Simulation summary

Compound  Space group  Case  Functional  Remark  Result  observed
InAlBi$_{2}$  I$\bar{4}$2d, #122  -  PBEsol+D3(BJ)  -  calculated gap between filled and empty levels 0.047 eV  -
Cu6InGa  P-6m2  -  optB86b-vdW  -  density of states within about 0.4 eV of the Fermi level 0.314 states/eV per atom  -
Ti$_{3}$VTe$_{8}$  R$\bar{3}$m, #166  -  r²SCAN+D3(BJ)  -  density of states within about 0.4 eV of the Fermi level 0.479 states/eV per atom; spin polarisation near the Fermi level 35.87 %; largest spin moment on one atom 1.784 μB  -
CaLa$_{2}$CSn  Cmmm, #65  -  MS-B86bl  -  density of states within about 0.4 eV of the Fermi level 0.297 states/eV per atom  -
MgZnO$_{2}$  I$\bar{4}$2d, #122  (001) biaxial strain, ε$_{∥}$ = +0.75%  DD-RSH-CAM  -  calculated widest gap near the Fermi level 5.309 eV; calculated gap between filled and empty levels 5.309 eV  Mg0.5Zn0.5O (alloy): band gap = 4.5 eV (film)
ScZr$_{2}$Co  Pnma, #62  (100) slab, thickness t = 9.2 Å  DFT-r2SCAN  -  surface energy 1.84 J/m²  -
CoIr$_{2}$Ni$_{3}$GeSi$_{5}$  Pmm2, #25  -  PBEsol+DMFT  -  largest lasting moment of a d shell in the paramagnet 0.353 μB; largest instantaneous moment of a d shell 1.363 μB; mass enhancement of the quasiparticles 1.505  -
ScGaAl  P$\bar{6}$m2, #187  $\mathrm{Cd_{Ga}}$, 1 out of 12  DFT-HSE06  doubtful  density of states within about 0.4 eV of the Fermi level 0.294 states/eV per atom  -
Pt$_{3}$TeS$_{2}$Se$_{3}$  -  free-standing 2D crystal  MGGAC  doubtful  ionization energy 6.08 eV  -
ThTa$_{2}$O$_{7}$  P$\bar{1}$, #2  $\mathrm{v_{O}}^{0}$ (site 7 of 7), calculated in a cell of 40 atoms  DFT-r2SCAN  -  mean outward shift of the defect site's first shell of neighbours -0.217 Å; largest shift of a host atom 0.684 Å  -
rock-salt TiN  Fm-3m  Y substituting for Ti, 1 in 16  vdW-DF-cx  -  density of states within about 0.4 eV of the Fermi level 0.392 states/eV per atom  -
orthorhombic ordered In$_{0.2}$Ga$_{0.2}$Al$_{0.6}$As$_{0.6}$Sb$_{0.4}$  C222  -  DFT-HSE06  -  mean distance from In to its 4 nearest neighbours 2.639 Å  -
Rh$_{4}$NiZn  C2/m, #12  (010) slab, thickness t = 15.7 Å  r²SCAN+rVV10  -  surface energy 2.99 J/m²  -
PtNi2Cu3  R-3m  (0001) surface, 12.5 Å film  DFT-PBEsol  -  magnetic moment 0.15 μB per atom  -
CrCo4  I4/m  (110) surface, 7.7 Å film  DFT-r2SCAN  -  calculated band gap 0.00 eV  -
KMg4Sb3  P4/mmm  neutral Sb-on-Mg antisite, 32-atom cell  DFT-r2SCAN  -  calculated gap between filled and empty levels 0.000 eV  -
Ca$_{2}$Pd$_{2}$Cu  Immm, #71  -  DFT-PBEsol  -  lowest optical phonon at the zone centre (negative if imaginary) 83.59 cm⁻¹  -
IrSiTe  P2$_{1}$/c, #14  (100) slab, thickness t = 11.5 Å  DFT-PBEsol  -  ionization energy 5.09 eV  -
Y$_{5}$Si$_{3}$  P6$_{3}$/mcm, #193  $\mathrm{Sb_{Si}}$, 1 out of 12  DFT-r2SCAN  -  density of states within about 0.4 eV of the Fermi level 0.576 states/eV per atom  -
MgZnGa$_{2}$Al$_{2}$O$_{8}$  Imm2, #44  $\mathrm{H_{i}}^{0}$, 28 atoms per supercell, pure elements as reference  DFT-r2SCAN  -  formation energy 2.94 eV  -
Y$_{6}$P$_{5}$Bi  C2/m, #12  -  DFT-r2SCAN  -  mean distance from P to its 6 nearest neighbours 2.871 Å  -
Nb$_{3}$Ge$_{2}$  P4/mbm, #127  (100) slab, thickness t = 10.2 Å  optB88-vdW  doubtful: it includes the strain energy of another functional's geometry  surface energy 2.08 J/m²  -
K$_{2}$CuNbSe$_{4}$  Fddd, #70  (100) slab, thickness t = 7.1 Å  HISS  doubtful: it includes the strain energy of another functional's geometry  surface energy 0.89 J/m²  -
Ba$_{5}$Ga$_{2}$Sb  Fmmm, #69  $\mathrm{La_{Ba}}$ (4-fold site), 1 out of 20  DFT-PBEsol  -  density of states within about 0.4 eV of the Fermi level 0.945 states/eV per atom  -